Calculated properties

r²SCAN-D4//ωB97X-D3(BJ) run on gas-phase dissociative electron attachment e⁻ + YCl2(NHMe) → YCl2 + NHMe⁻ (remark: not checked against measurements) finished: Eth (thermochemical, 0 K) = 3.59 eV
r²SCAN-D4//ωB97X-D3(BJ) run on gas-phase dissociative ionization e⁻ + CoMe(CO)3 → CoMe(CO)2 + CO⁺ + 2 e⁻ (remark: not checked against measurements; the double hybrid and the other functionals disagree; a ground state's spin is unsure) finished: Eth (thermochemical, 0 K) = 15.47 eV
r²SCAN-D4//ωB97X-D3(BJ) run on polar dissociation of an isolated GaH2Cl molecule to GaHCl⁺ and H⁻ by electron impact (remark: not checked against measurements) finished: Eth (thermochemical, 0 K) = 10.19 eV
B2GP-PLYP-D3(BJ)//ωB97X-D3(BJ) run on gas-phase ion-pair formation e⁻ + GeEtCl3 → GeCl3⁻ + C2H5⁺ + e⁻ (remark: not checked against measurements) finished: Eth (thermochemical, 0 K) = 7.54 eV
B2GP-PLYP-D3(BJ)//ωB97X-D3(BJ) run on gas-phase dissociative ionization e⁻ + Ga(hfac) → Ga⁺ + hfac + 2 e⁻, hfac: hexafluoroacetylacetonato (remark: not checked against measurements) finished: Eth (thermochemical, 0 K) = 10.78 eV
PBE0-D3(BJ)//ωB97X-D3(BJ) run on gas-phase DEA channel GeH2(CH=CH2) + e⁻ → GeH2⁻ + C2H3 (remark: not checked against measurements) finished: Eth (thermochemical, 0 K) = 1.47 eV
ωB97M-V//ωB97X-D3(BJ) run on ZrCl(OH)2 + Cl⁻ channel of DEA to gaseous ZrCl2(OH)2 (remark: not checked against measurements) finished: Eth (thermochemical, 0 K) = 1.46 eV
r²SCAN-D4//ωB97X-D3(BJ) run on gas-phase dissociative ionization e⁻ + InF3(SMe2) → InF2(SMe2)⁺ + F + 2 e⁻ (remark: not checked against measurements) finished: Eth (thermochemical, 0 K) = 11.94 eV